Computed values

Li2AgHF2 (P-3m1) (-3% biaxial strain in the (0001) plane) was studied in WC, where its volume per atom equals 9.7 A^3/atom.
TaSi2C3 (P3m1, no. 156) (-2.4% equibiaxial strain in (0001), other strain components zero) was studied in rSCAN, where its electronic density of states near the Fermi level (within about 0.4 eV) equals 0.198 states/eV per atom.
Within DFT (PBE), Ga5MnV (Cmmm, no. 65) is found to have a largest single-site spin moment (m_max) of 2.470 Bohr magnetons.
GeSi2O6 (C222, no. 21) ((100) biaxial strain, ε = +1.2%) was studied in rigid-ion Morse (force field), where its volume per atom equals 15.1 A^3/atom.
TiN was studied in vdW-DF-C09, where its electronic density of states near the Fermi level (within about 0.2 eV) equals 0.404 states/eV per atom and its mean Fermi speed equals 7.331 10⁵ m/s.
Within DFT (PBEsol), Pb2Si3C5 (C2, no. 5) is found to have an E_form of 0.52 eV per atom.
Within DFT (PBE), Rb3Cl2Br (P-6m2) is found to have a lattice constant a of 4.668 Å, a unit-cell parameter c of 12.52 Å, a volumetric mass density of 2.863 g/cm3, an average distance from each atom to its closest neighbor of 3.388 Å, a minimum first-shell coordination distance d_min of Br of 3.466 Å and a maximum first-shell bond length around bromine of 3.466 Å.
Within r2SCAN meta-GGA, HfSi7C8 (Pm) is found to have an average Hf-site bond length (4 nearest neighbors) of 2.086 Å.
Within WC, SnInTe2 (P4/mmm, no. 123) is found to have an electronic density of states near the Fermi level (within about 0.2 eV) of 0.434 states/eV per atom and a mean Fermi speed of 5.839 10⁵ m/s.
Within DFT (PBEsol), ordered In0.4Ga0.6N (R3m, no. 160) ((0001) biaxial strain, ε = +1%) is found to have a lattice constant a of 3.346 Å, a unit-cell parameter c of 40.76 Å, a volumetric mass density of 6.413 g/cm3, an average distance from each atom to its closest neighbor of 1.996 Å, a minimum first-shell coordination distance d_min of In of 2.103 Å and a maximum first-shell bond length around indium of 2.171 Å.
Within r2SCAN meta-GGA, a sheet of NbCoTe2 (+2% biaxial strain in its plane) is found to have a work function φ of 4.69 eV.
When TiO2 (anatase, I41/amd) is measured, the electron mass is 1 m_e (smallest effective mass, slightly oxygen-deficient). TiO2 (P3221, no. 154) was studied in DFT (PBEsol), where its CBM effective mass equals 1.15 mₑ.
Mg2Co3Fe3C2 (P4mm, no. 99) (ε_[110] = -0.5%, uniaxial) was studied in DFT (PBEsol), where its electronic density of states near the Fermi level (within about 0.2 eV) equals 0.719 states/eV per atom, its degree of spin polarisation around EF equals -67.89 %, its largest single-site spin moment (m_max) equals 1.413 Bohr magnetons, its total energy per atom referenced to zero strain equals 0.220 meV/atom and its longitudinal stress in uniaxial tension (+) or compression (−) equals -1.404 GPa.
Within DFT (PBEsol), NbTaSb2O10 (Pm, no. 6) is found to have a Sb-site bond distance averaged over the first neighbor shell of 1.974 Å.
Within r²SCAN+rVV10, a two-dimensional crystal of CdI2 is found to have an ionization potential of 6.60 eV.
ordered Sn0.5Ge0.5 (P63mc, no. 186) ((11-20) biaxial strain, ε = +1.2%) was studied in DFT-LDA (remark: without LO-TO splitting), where its top zone-centre optical mode equals 239 cm-1.